[r2SCAN+rVV10] LiTaNb2O8 (No. 2): energy of formation = -3.0 eV/atom
[MS0] BaSrCa2Sb2O (I4mm) (remark: doubtful: it includes the strain energy of another functional's geometry): energy of formation = -1.7 eV/atom
[DFT-HSE06] MnFeAl (No. 129) (remark: doubtful: it includes the strain energy of another functional's geometry): energy of formation = 0.3 eV/atom
[PET-OMat-S (machine-learned potential)] MgGa2Se3Te (No. 5): energy of formation = -0.7 eV/atom
[AM05] GeSiO4 (No. 14) (remark: doubtful: it includes the strain energy of another functional's geometry): energy of formation = -2.1 eV/atom
[DFT-HSE06] In12C2P3N (No. 1) (remark: doubtful: it includes the strain energy of another functional's geometry): energy of formation = 0.3 eV/atom
[PET-MAD-S 1.6+D3(BJ) (machine-learned potential)] InGa2Te2Se (No. 8): energy of formation = -0.5 eV/atom
[DFT (LDA)] CsUHfTe5 (No. 51) (remark: doubtful: it includes the strain energy of another functional's geometry): energy of formation = -0.8 eV/atom